Computed values

Calculations on Se on O's site in HfSiO4 (I41/amd) with r²SCAN yield a shortest Se–O bond length, q = +6 of 1.66 Å, a displacement of Se from the lattice site in charge state +6 of 1.24 Å, a shortest Se–O bond length, q = +5 of 1.68 Å, a displacement of Se from the lattice site in charge state +5 of 1.21 Å, a shortest Se–O bond length, q = +4 of 1.74 Å and a displacement of Se from the lattice site in charge state +4 of 1.11 Å.